Mg-for-Hf substitution in the TiN(001)/a-HfO2/TiN(001) stack, 2.4 Å from the outermost electrode layer at interface 1, site with 1 N + 5 O nearest neighbours, areal density 8.6×10¹³ cm⁻²; PBEsol (remark: one site in one model; not checked against measurements); formation energy (EF = electrode Fermi level, μ_Mg and μ_Hf from hcp Mg and hcp Hf) 0.91 eV